triclinic TiMo$_3$Se$_3$Te$_5$ (P1), neutral Ti on the Mo site (next to 1 Se and 5 Te), 24-atom cell by r²SCAN+rVV10 → D(E) averaged from about 0.4 eV below to about 0.4 eV above E$_F$ 0.587 states/eV per atom
tetragonal RuCu$_3$Zn$_4$ (P4/mmm), neutral Ru monovacancy, 32-atom cell by PBEsol → D(E) averaged from about 0.4 eV below to about 0.4 eV above E$_F$ 0.372 states/eV per atom
LaAuSi (Cmcm) by HSE06 → D(E) averaged from about 0.4 eV below to about 0.4 eV above E$_F$ 0.376 states/eV per atom
V2Cl3Br3 (P-62m) by r²SCAN+D3(BJ) → D(E) averaged from about 0.4 eV below to about 0.4 eV above E$_F$ 0.502 states/eV per atom, spin polarisation in the vicinity of the Fermi level 99.98 %, largest atomic spin magnetic moment 1.940 μB
hexagonal Hf$_4$ZnN$_2$S (P$\bar{6}$m2), neutral native N interstitial, 32-atom cell by r²SCAN+D3(BJ)-ATM → D(E) averaged from about 0.4 eV below to about 0.4 eV above E$_F$ 0.271 states/eV per atom
CuIn5 (I4/mcm), Fe substituting for Cu, 1 in 4 by r2SCAN (remark: doubtful) → D(E) averaged from about 0.4 eV below to about 0.4 eV above E$_F$ 0.347 states/eV per atom
rhombohedral Ga$_3$Al$_2$N$_3$As$_2$ (R3m) by v2-sregTM → D(E) averaged from about 0.4 eV below to about 0.4 eV above E$_F$ 0.120 states/eV per atom
orthorhombic HfTi$_2$B$_4$ (Immm), Zr substitutional on Ti, 1 in 10 by r2SCAN → D(E) averaged from about 0.4 eV below to about 0.4 eV above E$_F$ 0.345 states/eV per atom